Simulation summary

When ordered Hf0.5Ti0.5Mo0.5W0.5O4 (space group Pm) is calculated with DFT-PBE (remark: doubtful: it includes the strain energy of another functional's geometry), the mixing enthalpy with respect to P2/m HfW2TiO8 and P2/m HfMo2TiO8 is -9.116 meV/atom.